formula; symmetry; system; theory; remark; result
Mn2MoSi; #225; -; DFT-HSE06; doubtful: it includes the strain energy of another functional's geometry; ΔH_f 0.47 eV atom⁻¹
GeSi6C; #160; at 10 gigapascals; DFT-r2SCAN; -; "lattice constant a 3.601 Å; cell parameter along the c axis 35.70 Å; crystal density 3.146 g/cm³; mean distance to the closest neighbouring atom 2.140 Å; shortest Ge nearest-neighbour distance 2.157 Å; distance from Ge to its farthest first-shell neighbor 2.334 Å"